Calculated properties

| Crystal | System | Method | e²qQ/h for ⁶⁹Ga [MHz] | net unpaired spin inside the atomic Voronoi polyhedron [electrons] |
|---|---|---|---|---|
| GaN | Mn–As complex (Mn(Ga)–As(N)), charge +2, spin 1, about C3v symmetry, nucleus: Ga with 4 N at 1.93 to 2.03 Å, 3.26 Å from the atom with the most spin, mean of 6 alike | DD-PBE0 on HSE06 geometries | 26.8 | 0.006 |